ordered AlP0.5Sb0.5 (R3m, no. 160) by LDA → volume 24 Å³/atom
HfCo2NiSi4 (Pm, no. 6) by GGA-PBE → volume 13 Å³/atom
InGaSe2 (I222), +1% uniaxial strain along [010] by MACE-MPA-0 (machine-learned potential) → volume 27 Å³/atom
MgAl2HfO6 (R32) by GGA-PBEsol → volume 9 Å³/atom
Ta3VO10 (Pm, no. 6), ε_biax = -0.75% in the (100) plane by GGA-PBEsol → volume 13 Å³/atom
RbLaZr2O6 (P4/mmm) by GGA-PBE → volume 15 Å³/atom
InAlPSb (Pmm2) by SevenNet-l3i5+D3(BJ) (machine-learned potential) → volume 27 Å³/atom
Cd3S2Te (I-4m2, no. 119) by PET-OMAD-S (machine-learned potential) → volume 28 Å³/atom
BiTaN2Cl2 (Cmmm) by SevenNet-l3i5 (machine-learned potential) → volume 19 Å³/atom
ordered Sn0.25Si0.75O2 (P1, no. 1) by rigid-ion Morse (force field) (remark: doubtful: it relaxed to a cell whose proportions differ from the given one's by over 8%) → volume 21 Å³/atom
NaBaTiBiO6 (F-43m, no. 216) by GGA-PBE → volume 14 Å³/atom
Pb2CdSeTe2 (I4mm, no. 107), ε_biax = +2% in the (001) plane by r²SCAN → volume 32 Å³/atom